[r2SCAN on r2SCAN+rVV10 geometries] amorphous phase of AlN, one Ne atom, at one cell's bottleneck, in a ring of 4 Al and 4 N atoms, centred 1.85 Å from the nearest atom of the undisturbed glass, closest contact Ne to Al 1.99 Å (remark: not checked against measurements; a learned potential made the glass; bonds of the glass change; counted from a lower form of the glass): diffusion barrier (highest point on the lowest-barrier path through the glass, relative to the lowest-energy site) = 2.78 eV
[PBE0-D3(BJ) on r2SCAN+rVV10 geometries] organosilica glass (SiCOH) with Si:CH3 = 3:1 (model composition Si30C10O55H30), one NO molecule (remark: not checked against measurements; the glass is a bond-switching model; the search can miss sites where the gas takes an electron or reacts; in some cells the gas only turns or shifts at the saddle, or the top is approximate, as no saddle converged, or the barrier is only a lower bound for its path, or a lower site may be missing): median of ETS − E_min for diffusion over 5 cells (TS: highest point of the easiest path through the glass, min: lowest-energy site) = 0.64 eV
[PBE0-D3(BJ) on r2SCAN+rVV10 geometries] amorphous Al2SiO5, one H2 molecule (remark: not checked against measurements; a learned potential made the glass; in some cells counted from a lower form of the glass): median of ETS − E_min for diffusion over 5 cells (TS: highest point of the easiest path through the glass, min: lowest-energy site) = 1.25 eV
[rev-vdW-DF2 on r2SCAN+rVV10 geometries] amorphous phase of Si4O5N2, one CO molecule, at one cell's bottleneck, in a ring of 6 Si, 1 N and 5 O atoms, centred 1.98 Å from the nearest atom of the undisturbed glass, closest contact C to O 2.39 Å (remark: not checked against measurements; a learned potential made the glass; for the intact gas, which may also react with the glass; a lower site may be missing): diffusion barrier (highest point on the lowest-barrier path through the glass, relative to the lowest-energy site) = 1.85 eV
[r2SCAN on r2SCAN+rVV10 geometries] a-C:H with 36 at.% H (modeled as C96H54), one triplet O2 molecule, at one cell's bottleneck, in a ring of 21 C atoms, centred 1.44 Å from the nearest atom of the undisturbed glass, closest contact O to H 1.94 Å (remark: not checked against measurements; the glass is a bond-switching model; the search can miss sites where the gas takes an electron or reacts; another electronic state may be lower): diffusion barrier (highest point on the lowest-barrier path through the glass, relative to the lowest-energy site) = 1.34 eV
[rev-vdW-DF2 on r2SCAN+rVV10 geometries] trigonally bonded (sp²) a-BN, one Ne atom, at one cell's bottleneck, in a ring of 9 B and 9 N atoms, centred 2.17 Å from the nearest atom of the undisturbed glass, closest contact Ne to N 2.36 Å (remark: not checked against measurements; the glass is a bond-switching model; counted from a lower form of the glass): diffusion barrier (highest point on the lowest-barrier path through the glass, relative to the lowest-energy site) = 0.67 eV
[PBE0-D3(BJ) on r2SCAN+rVV10 geometries] amorphous phase of InGaZnO4, one H2 molecule, at one cell's bottleneck, in a ring of 2 Ga, 1 In, 2 Zn and 5 O atoms, centred 1.55 Å from the nearest atom of the undisturbed glass, closest contact H to O 1.86 Å (remark: not checked against measurements; a learned potential made the glass; bonds of the glass change; for the intact gas, which may also react with the glass; the energy may include a settling of the glass): diffusion barrier (highest point on the lowest-barrier path through the glass, relative to the lowest-energy site) = 1.42 eV
[r2SCAN on r2SCAN+rVV10 geometries] amorphous carbon-doped silicon oxide (SiCOH) with a methyl/Si molar ratio of two thirds (represented by Si27C18O45H54), one NO molecule (remark: not checked against measurements; the glass is a bond-switching model; the search can miss sites where the gas takes an electron or reacts; in some cells one of the path's saddles is unconfirmed, so the barrier may be too low, or the top is approximate, as no saddle converged, or what the saddle joins is unconfirmed, or a structure isn't fully relaxed): median of ETS − E_min for diffusion over 5 cells (TS: highest point of the easiest path through the glass, min: lowest-energy site) = 0.34 eV
[rev-vdW-DF2 on r2SCAN+rVV10 geometries] SiBCN (amorphous, 8 at% H, model formula Si28B24N54C8H10), one Kr atom, at one cell's bottleneck, in a ring of 8 Si, 3 B and 11 N atoms, centred 1.94 Å from the nearest atom of the undisturbed glass, closest contact Kr to H 2.37 Å (remark: not checked against measurements; the glass is a bond-switching model; counted from a lower form of the glass): diffusion barrier (highest point on the lowest-barrier path through the glass, relative to the lowest-energy site) = 2.55 eV
[PBE0-D3(BJ) on r2SCAN+rVV10 geometries] amorphous phase of Al2O3, one Ar atom, at one cell's bottleneck, in a ring of 6 Al and 6 O atoms, centred 1.42 Å from the nearest atom of the undisturbed glass, closest contact Ar to Al 2.45 Å (remark: not checked against measurements; a learned potential made the glass; bonds of the glass change; counted from a lower form of the glass): diffusion barrier (highest point on the lowest-barrier path through the glass, relative to the lowest-energy site) = 3.04 eV
[r2SCAN on r2SCAN+rVV10 geometries] hydrogenated amorphous silicon nitride (SiN:H) with 20% H (modelled as Si44N62H26), one Xe atom (remark: not checked against measurements; the glass is a bond-switching model; in some cells counted from a lower form of the glass): median of ETS − E_min for diffusion over 5 cells (TS: highest point of the easiest path through the glass, min: lowest-energy site) = 4.62 eV
[r2SCAN on r2SCAN+rVV10 geometries] amorphous phase of TiSi2O6, one H2 molecule (remark: not checked against measurements; a learned potential made the glass; in some cells counted from a lower form of the glass): median of ETS − E_min for diffusion over 5 cells (TS: highest point of the easiest path through the glass, min: lowest-energy site) = 0.50 eV
[r2SCAN on r2SCAN+rVV10 geometries] organosilicate glass (SiCOH) with 25% of its bridges as Si-CH2-Si (Si32C16O48H32 model), one NO molecule, at one cell's bottleneck, in a ring of 8 Si, 2 C and 6 O atoms, centred 1.35 Å from the nearest atom of the undisturbed glass, closest contact O to H 2.33 Å (remark: not checked against measurements; the glass is a bond-switching model; the search can miss sites where the gas takes an electron or reacts; a lower site may be missing): diffusion barrier (highest point on the lowest-barrier path through the glass, relative to the lowest-energy site) = 0.68 eV
[r2SCAN on r2SCAN+rVV10 geometries] hydrogenated amorphous silicon carbonitride (SiCN:H) with 21% H (modelled as Si46N32C26H28), one CH4 molecule (remark: not checked against measurements; the glass is a bond-switching model; for the intact gas, which may also react with the glass; in some cells counted from a lower form of the glass): median of ETS − E_min for diffusion over 5 cells (TS: highest point of the easiest path through the glass, min: lowest-energy site) = 2.85 eV
[r2SCAN on r2SCAN+rVV10 geometries] amorphous phase of Ga2O3, one H2 molecule (remark: not checked against measurements; a learned potential made the glass; for the intact gas, which may also react with the glass; in some cells a lower site may be missing): median of ETS − E_min for diffusion over 5 cells (TS: highest point of the easiest path through the glass, min: lowest-energy site) = 1.81 eV
[r2SCAN+rVV10] amorphous Si2N2O, one Ar atom (remark: not checked against measurements; a learned potential made the glass; in some cells counted from a lower form of the glass): median of ETS − E_min for diffusion over 5 cells (TS: highest point of the easiest path through the glass, min: lowest-energy site) = 4.34 eV, zero-point-corrected migration barrier (maximum along the most favorable pathway through the glass, referenced to the deepest site, median of 5 simulation cells) = 4.35 eV
[rev-vdW-DF2 on r2SCAN+rVV10 geometries] hydrogenated amorphous silicon, with 10% H (modelled as H12Si108), one NH3 molecule, at one cell's bottleneck, in a ring of 12 Si atoms, centred 2.25 Å from the nearest atom of the undisturbed glass, closest contact H to H 1.79 Å (remark: not checked against measurements; a learned potential made the glass; bonds of the glass change; for the intact gas, which may also react with the glass; another electronic state may be lower; a lower path may be missing; counted from a lower form of the glass): diffusion barrier (highest point on the lowest-barrier path through the glass, relative to the lowest-energy site) = 3.53 eV